Computed values

- aluminum-doped Hf$_{0.25}$Zr$_{0.75}$O$_{2}$ in the polar Pca2_1 phase, Al on 6.25% of cation sites with compensating V_O on 1.56% of O sites, σ = 0, one Zr$_{23}$Hf$_{7}$Al$_{2}$O$_{63}$ SQS supercell, coherent polarization reversal with polar/spacer layer exchange: LDA (remark: not checked against measurements) energy barrier for polarization reversal 33.2 meV per formula unit, energy of the switched state relative to the initial state, with the dopant sites unchanged 28.3 meV per formula unit, switched charge density along c divided by two (P$_{s}$) 43.5 μC/cm²
- diffusion of Hf along the (10$\bar{1}$1)[1$\bar{2}$10] symmetric tilt GB in hcp Ru: r²SCAN (remark: this method missed its lab check) activation energy Q for diffusion parallel to [1$\bar{2}$10], incl. any defect formation 3.75 eV, activation energy Q for diffusion parallel to [10$\bar{1}$$\bar{2}$], incl. any defect formation 4.57 eV, minimum activation energy over directions, referenced to bulk diffusion -1.11 eV, segregation-corrected activation energy difference, Q$_{gb}$ + E$_{seg}$ − Q$_{bulk}$ (easiest direction) -1.63 eV
- the aqueous cleavage of the Al-N bond of Al(NH2)2(NH3)-NHAl(NH2)2(NH3) (a cluster model of AlN) by acid hydrolysis with H3O⁺, 3 further explicit waters, etchant at 1 mol/L, hydrolysis: ωB97M-V/C-PCM//B3LYP-D4 (remark: this method missed its lab check; includes the metal's uptake of water; the metal may hold too few waters; forms with a further bridge, which can be much lower, were left out) ΔG of the reactant complex vs. separated reactants (25 °C) -346.8 kJ/mol, free energy change from the separate reactants to the Al-N bond-breaking transition state at 25 °C -296.5 kJ/mol, relative Gibbs energy of the post-reaction complex (25 °C, separated reactants as zero) -354.7 kJ/mol
- amorphous In-Zn oxide (In:Zn = 2:1), In atom (bonded to 5 O; 2.67 Å from the defect) at an O vacancy (charge 0; the missing O was bonded to 3 In and 1 Zn; nearest metals In at 1.7 Å, In at 2.2 Å, Zn at 2.3 Å, In at 2.7 Å and Zn at 3.4 Å): r²SCAN (remark: such values missed their lab check, which had only other elements; a learned potential made the glass; it may ionize in a larger cell) ¹¹⁵In C_Q 213 MHz, η (EFG) 0.60
- interstitial hydrogen in amorphous indium scandium oxide (In:Sc = 5:1): DD-PBE0 (remark: a learned potential made the glass; not checked against measurements; in r2SCAN it would probably ionise first at some sites) site-to-site standard deviation of the lowest H hopping barrier, metal-to-metal hops, q = -1 0.35 eV
- TiC (Fm-3m), dissolved In, rich limits set by the pure elements or spontaneous vacancies, ignoring other compounds: optB86b-vdW on r²SCAN geometries (remark: not checked against measurements) Ti-rich equilibrium activation enthalpy of interstitial diffusion, with its most stable site as the zero of energy 8.31 eV, C-rich equilibrium activation enthalpy of interstitial diffusion, with its most stable site as the zero of energy 8.42 eV
- tetragonal WSi$_{2}$ (I4/mmm, tetragonal), tungsten vacancy: PBEsol (remark: the same calculation in r2SCAN missed its lab check on diffusion in compounds; may not be converged with the cell's size) sum of defect formation energy and basal-plane migration barrier, stoichiometric crystal at 300 °C 7.96 eV, E$_{a}$ of diffusion along [001], formation energy included, stoichiometric material at 300 °C 9.48 eV
- gaseous tBuCOOH, name: pivalic acid: G0W0@ωB97X-D3(BJ)//ωB97X-D3(BJ) (remark: not checked against measurements) binding energy of occupied level 12, counted from the highest, with levels of like energy grouped 21.6 eV, binding energy of occupied level 13, counted from the highest, with levels of like energy grouped 22.7 eV, binding energy of occupied level 14, counted from the highest, with levels of like energy grouped 26.1 eV, binding energy of occupied level 15, counted from the highest, with levels of like energy grouped 31.5 eV, binding energy of occupied level 16, counted from the highest, with levels of like energy grouped 34.1 eV